With PBE0@PBE, we obtain for an ultrathin sheet of ordered Sn<sub>0.75</sub>Ge<sub>0.25</sub>O in P2<sub>1</sub>, #4 (2 layers) (remark: doubtful) an ionization energy of 5.61 eV.
With PBE+D3(BJ), we obtain for the neutral H interstitial (H<sub>i</sub>) in HfSe<sub>2</sub>Te<sub>2</sub>Zr in P3m1, #156 (24-atom cell) an electronic DOS in a window of about ±0.4 eV centered on the Fermi energy of 0.270 states/eV per atom.